DFT results

| Formula | Space group | Functional | Result |
|---|---|---|---|
| Mg4IrPd2 | #166 | r²SCAN | principal component of the electric field gradient at the iridium site -1.87 ×10²¹ V/m²; ηQ(Ir) 0.00; Ir quadrupolar coupling constant CQ (absolute value) 36.9 MHz; highest NQR transition frequency for Ir 18.4 MHz |
| Sr3Pt7Au2 | R-3m | r²SCAN | principal component of the electric field gradient at the gold site -27.4 ×10²¹ V/m²; ηQ(Au) 0.00; Au quadrupolar coupling constant CQ (absolute value) 362 MHz; highest NQR transition frequency for Au 181 MHz |
| Ba2IrGa | #160 | r²SCAN+rVV10 | principal component of the electric field gradient at the iridium site 21.8 ×10²¹ V/m²; ηQ(Ir) 0.00; Ir quadrupolar coupling constant CQ (absolute value) 430 MHz; highest NQR transition frequency for Ir 215 MHz; principal component of the electric field gradient at the gallium site 11.2 ×10²¹ V/m²; ηQ(Ga) 0.00 |
| Mg13Ir3 | #167 | r²SCAN | principal component of the electric field gradient at the iridium site -2.91 ×10²¹ V/m²; ηQ(Ir) 0.35; Ir quadrupolar coupling constant CQ (absolute value) 57.4 MHz; highest NQR transition frequency for Ir 29.3 MHz |
| NbPdAu2 | #123 | r²SCAN | principal component of the electric field gradient at the gold site -11.3 ×10²¹ V/m²; ηQ(Au) 0.00; Au quadrupolar coupling constant CQ (absolute value) 149 MHz; highest NQR transition frequency for Au 74.4 MHz |
| Ba8AgAu2 | C2/m | r²SCAN | principal component of the electric field gradient at the silver site -3.92 ×10²¹ V/m²; principal component of the electric field gradient at the gold site 7.24 ×10²¹ V/m²; ηQ(Au) 0.06; Au quadrupolar coupling constant CQ (absolute value) 95.8 MHz; highest NQR transition frequency for Au 47.9 MHz |
| Cs5AuP2 | P63/mmc | r²SCAN+rVV10 | principal component of the electric field gradient at the gold site -63.5 ×10²¹ V/m²; ηQ(Au) 0.00; Au quadrupolar coupling constant CQ (absolute value) 840 MHz; highest NQR transition frequency for Au 420 MHz |
| Fr2CoCl6 | #225 | r²SCAN+U+rVV10 | principal component of the electric field gradient at the chlorine site 24.7 ×10²¹ V/m²; ηQ(Cl) 0.07; Cl quadrupolar coupling constant CQ (absolute value) 48.8 MHz; highest NQR transition frequency for Cl 24.4 MHz |